Simulation summary

Q: What does harmonic transition-state theory on RPBE//rev-vdW-DF2 give for the reaction IrCp(CO)* → Ir(Cp)* + CO* on Ir(211) (remark: an adsorbate's ring lies on the surface, and has nearly left its metal)?
A: The log₁₀ of the forward rate constant kf (s⁻¹) at 200 °C is 7.5, the log₁₀ of the forward rate constant kf (s⁻¹) at 300 °C is 8.5 and the log₁₀ of the forward rate constant kf (s⁻¹) at 400 °C is 9.2.